Ti4Mo2Si5 in C2/c, Ge substituting for Si (next to 4 Mo, 3 Si and 3 Ti), 1 in 20
functional: HSE06
remark: doubtful: it includes the strain energy of another functional's geometry
ΔE_sub: 0.51 eV

Ba2AgGa3 in Fmmm, K_{Ba} center (next to 2 Ag and 10 Ga), 1/8 substitution
functional: PET-MAD-S 1.6 (machine-learned potential)
ΔE_sub: 1.37 eV

Ga7P2Sb5 in Cm, Zn_{Ga} center (site 1 of 7), 1/21 substitution
functional: PBEsol
ΔE_sub: 0.47 eV

Pd2SbTe3 in P-3, Nb substituting for Sb, 1 in 6
functional: PBEsol
ΔE_sub: 1.96 eV